DFT results

Compound & Case & Functional & Remark & Result \\
\hline
Br_Al in RuAl(100) (Al-terminated, top-plane site) & - & BEEF-vdW on rescaled rev-vdW-DF2 geometries & the same calculation in rev-vdW-DF2 missed its lab check on pure metals; metastable, as the impurity lies over 1 eV lower away from the site & substitution energy (Br taken from gaseous HBr minus ½ H2, Al returned to solid Al) 1.98 eV; segregation energy (from the like site 5.8 Å deep, negative if this site is favored) -2.77 eV \\
Ga_Ta defect 4.6 Å below the Ta(110) surface & - & RPBE on rescaled rev-vdW-DF2 geometries & the same calculation in rev-vdW-DF2 missed its lab check on pure metals & substitution energy (Ga taken from gaseous GaH3 minus 3/2 H2, Ta returned to solid Ta) -1.38 eV \\
substitutional Sn on the Ni site 4.4 Å below the Ni-terminated δ-Ni$_2$Si(100) surface & b < a < c setting & r2SCAN+rVV10 on rescaled rev-vdW-DF2 geometries & the same calculation in rev-vdW-DF2 missed its lab check on pure metals; the clean slab may be magnetic & substitution energy (Sn taken from solid α-Sn, Ni returned to ferromagnetic solid Ni) 3.29 eV \\
stepped Mo(321) with one Mo atom at a depth of 2.3 Å replaced by F & F shifts off the site during geometry optimization & RPBE on rescaled rev-vdW-DF2 geometries & the same calculation in rev-vdW-DF2 missed its lab check on pure metals & substitution energy (F taken from gaseous HF minus ½ H2, Mo returned to solid Mo) 3.87 eV; segregation energy (from the like site 4.0 Å deep, negative if this site is favored) -0.18 eV \\